First-principles data

amorphous Ga-Zn-O with Ga:Zn = 2:1, O atom (of a hydroxyl; neighbours Ga at 1.85 Å (which has 4 O), Ga at 1.87 Å (4 O); H at 1.053 Å; 1.05 Å from the defect) at interstitial H (charge +1; as a hydroxyl; nearest metals Ga at 2.2 Å, Ga at 2.4 Å, Ga at 2.6 Å, Ga at 3.1 Å and Zn at 3.3 Å)
functional: HSE06 on r²SCAN geometries
remark: such values missed their lab check; a learned potential made the glass
¹⁷O QCC (C_Q): 5.13 MHz
quadrupole asymmetry parameter η: 0.36

amorphous In-Ga-O with In:Ga = 1:1, O atom (bonded to 1 In and 2 Ga; to 1 In and 3 Ga without the defect; 1.57 Å from the defect) at an O vacancy (charge +2; the missing O was bonded to 3 Ga; nearest metals Ga at 2.2 Å, Ga at 2.2 Å, Ga at 2.8 Å, Ga at 2.9 Å and Ga at 3.5 Å)
functional: LAK on r²SCAN geometries
remark: such values missed their lab check; a learned potential made the glass
¹⁷O QCC (C_Q): 5.22 MHz